{"formula": "CdAl2B6", "sg": "P6/mmm", "xc": "r2SCAN", "DOS within ~0.2 eV of E_F [states/eV per atom]": 0.092}
{"formula": "BaIrGa2", "sg": "P63/mmc", "xc": "WC", "DOS within ~0.2 eV of E_F [states/eV per atom]": 0.790}
{"formula": "Ag5Al4", "sg": "P-1", "case": "+0.75% uniaxial strain along [001]", "xc": "v2-sregTM", "DOS within ~0.2 eV of E_F [states/eV per atom]": 0.218}
{"formula": "CoPdGeSi3", "sg": "R3m", "xc": "r2SCAN", "DOS within ~0.2 eV of E_F [states/eV per atom]": 0.213, "isotropic shear modulus μ (Hill approximation) [GPa]": 36.65, "Young's modulus (Voigt–Reuss–Hill average) [GPa]": 101.5, "elastic stiffness constant C11 [GPa]": 218.1, "elastic stiffness constant C12 [GPa]": 99.46, "elastic stiffness constant C13 [GPa]": 137.4}
{"formula": "Cu2CoAl4", "sg": "P4/mmm", "xc": "r2SCAN+rVV10", "DOS within ~0.2 eV of E_F [states/eV per atom]": 0.394}
{"formula": "ordered FeSn0.5Si0.5", "sg": "P4/mmm", "xc": "MS-B86bl", "DOS within ~0.2 eV of E_F [states/eV per atom]": 0.332, "average electron speed at the Fermi level [10⁵ m/s]": 3.619}
{"formula": "ordered CoGe0.4Si0.6", "sg": "P2/m", "xc": "r2SCAN+rVV10", "DOS within ~0.2 eV of E_F [states/eV per atom]": 0.394, "spin polarization P close to the Fermi level [%]": -28.09, "highest spin magnetic moment among all atomic sites [μ_B]": 0.859}
{"formula": "LaPd3B", "sg": "Pm-3m", "case": "on the lattice of EuPd3B", "xc": "PBEsol", "DOS within ~0.2 eV of E_F [states/eV per atom]": 0.895}
{"formula": "Pb3Ni2O5", "sg": "Cmmm", "xc": "PBEsol", "DOS within ~0.2 eV of E_F [states/eV per atom]": 0.565, "spin polarization P close to the Fermi level [%]": -27.52, "highest spin magnetic moment among all atomic sites [μ_B]": 0.214}
{"formula": "YSnGe", "sg": "P63/mmc", "xc": "OFR2", "remark": "doubtful", "DOS within ~0.2 eV of E_F [states/eV per atom]": 0.516}
{"formula": "Pt2Pd3Si4", "sg": "P3m1", "xc": "LDA", "DOS within ~0.2 eV of E_F [states/eV per atom]": 0.414}
{"formula": "Ni6Zn2N", "sg": "P4/mmm", "xc": "rSCAN", "DOS within ~0.2 eV of E_F [states/eV per atom]": 0.696}
{"formula": "Ta2MoS4Se2", "sg": "P-6m2", "case": "+3% biaxial strain in the (0001) plane, other dimensions held", "xc": "LDA", "DOS within ~0.2 eV of E_F [states/eV per atom]": 0.609, "energy relative to the unstrained structure [meV atom⁻¹]": 25.46, "mean in-plane stress σ_∥ (positive = tensile) [GPa]": 6.803}
{"formula": "Co2Pd2Pt", "sg": "I4mm", "xc": "r2SCAN", "DOS within ~0.2 eV of E_F [states/eV per atom]": 0.841, "spin polarization P close to the Fermi level [%]": -60.99, "highest spin magnetic moment among all atomic sites [μ_B]": 2.175, "orbital moment m_orb of the most strongly magnetic element [μ_B]": 0.077}
{"formula": "Mg4PdAg2", "sg": "R-3m", "xc": "LDA", "DOS within ~0.2 eV of E_F [states/eV per atom]": 0.357}
{"formula": "RuCoIr6", "sg": "P4/mmm", "case": "at 5 GPa", "xc": "r2SCAN", "DOS within ~0.2 eV of E_F [states/eV per atom]": 1.065}
{"formula": "TiCrAs2", "sg": "Pmc21", "xc": "HSE06", "DOS within ~0.2 eV of E_F [states/eV per atom]": 0.309, "spin polarization P close to the Fermi level [%]": 12.27, "highest spin magnetic moment among all atomic sites [μ_B]": 3.260}
{"formula": "B2 ScRu", "sg": "Pm-3m", "xc": "r2SCAN", "DOS within ~0.2 eV of E_F [states/eV per atom]": 0.852, "average electron speed at the Fermi level [10⁵ m/s]": 5.637, "isotropic shear modulus μ (Hill approximation) [GPa]": 56.55, "Young's modulus (Voigt–Reuss–Hill average) [GPa]": 150.9, "elastic stiffness constant C11 [GPa]": 257.3, "elastic stiffness constant C12 [GPa]": 98.94, "observed": "Young's modulus 155 GPa (B2)"}
{"formula": "CeCu2Pb2", "sg": "I4/mmm", "xc": "HSE06", "remark": "doubtful: the cells may be in different spin or electronic states, so their differences needn't come from the stated change", "DOS within ~0.2 eV of E_F [states/eV per atom]": 0.258}
{"formula": "Pt5GeP", "sg": "P4/mmm", "case": "on the lattice of Pt5SnP", "xc": "r2SCAN", "DOS within ~0.2 eV of E_F [states/eV per atom]": 0.435}
{"formula": "ordered Hf0.2Zr0.8N", "sg": "I4/mmm", "xc": "HSE06", "DOS within ~0.2 eV of E_F [states/eV per atom]": 0.270}
{"formula": "RhNi3Cu4", "sg": "I4/mmm", "xc": "LDA", "DOS within ~0.2 eV of E_F [states/eV per atom]": 1.545, "spin polarization P close to the Fermi level [%]": -22.52, "highest spin magnetic moment among all atomic sites [μ_B]": 0.282}
{"formula": "Al2GaSb2As", "sg": "I4mm", "xc": "HSE06", "DOS within ~0.2 eV of E_F [states/eV per atom]": 0.431}
{"formula": "VTaSiC3", "sg": "P3m1", "case": "+1% uniaxial strain along [1-100], other dimensions held", "xc": "v2-sregTM", "DOS within ~0.2 eV of E_F [states/eV per atom]": 0.468}
{"formula": "Cu2YMnSe4", "sg": "I-42m", "xc": "LDA", "DOS within ~0.2 eV of E_F [states/eV per atom]": 0.525, "spin polarization P close to the Fermi level [%]": 99.21, "highest spin magnetic moment among all atomic sites [μ_B]": 3.755}
{"formula": "SiMnSe4", "sg": "C2/m", "case": "-1% biaxial strain in the (100) plane", "xc": "optB86b-vdW", "DOS within ~0.2 eV of E_F [states/eV per atom]": 0.258, "spin polarization P close to the Fermi level [%]": -6.46, "highest spin magnetic moment among all atomic sites [μ_B]": 2.857}
{"formula": "Pt8Al", "sg": "I4/mmm", "case": "-3% uniaxial strain along [001], other dimensions held", "xc": "PBEsol", "DOS within ~0.2 eV of E_F [states/eV per atom]": 0.877, "energy relative to the unstrained structure [meV atom⁻¹]": 15.09, "uniaxial stress (+ tensile, − compressive) [GPa]": -11.29}
{"formula": "Mn4NiIn5", "sg": "P4/mmm", "xc": "LDA", "DOS within ~0.2 eV of E_F [states/eV per atom]": 0.779, "spin polarization P close to the Fermi level [%]": -36.81, "highest spin magnetic moment among all atomic sites [μ_B]": 3.169}
{"formula": "Ti4AlC2O", "sg": "P-6m2", "case": "on the lattice of Ti4GaC2O", "xc": "r2SCAN+rVV10", "DOS within ~0.2 eV of E_F [states/eV per atom]": 0.358}
{"formula": "Ni6BBi2", "sg": "Fm-3m", "case": "-1% uniaxial strain along [110]", "xc": "r2SCAN", "DOS within ~0.2 eV of E_F [states/eV per atom]": 0.785, "energy relative to the unstrained structure [meV atom⁻¹]": 0.152, "uniaxial stress (+ tensile, − compressive) [GPa]": -0.560}
{"formula": "Ti2Fe2Ir2SnAl", "sg": "P-4m2", "xc": "PBEsol+SOC", "DOS within ~0.2 eV of E_F [states/eV per atom]": 0.438, "highest spin magnetic moment among all atomic sites [μ_B]": 0.637, "largest single-atom μ_orb (magnitude) [μ_B]": 0.014}
{"formula": "TiCoGe", "sg": "P63/mmc", "xc": "HSE06", "DOS within ~0.2 eV of E_F [states/eV per atom]": 0.523}